Computed values

[PBEsol] In4AlSb5 (I-4, No. 82), point defect Cd_Al, 1 of 4 replaced: computed HOMO-LUMO energy gap ΔEHL = 0.000 eV
[MACE-MPA-0 (machine-learned potential)] Be12Fe (I4/mmm, No. 139), point defect Ti_Fe, 1 of 4 replaced: substitution energy = -0.93 eV
[PBEsol] CdZnSe2 (Pmn21), (100) surface, 8.2 Å film: surface energy σ = 0.30 J/m^2
[HSE06] ZrIrSb (P-42m, No. 111): average DOS within approximately ±0.4 eV of the Fermi level = 0.122 states/eV per atom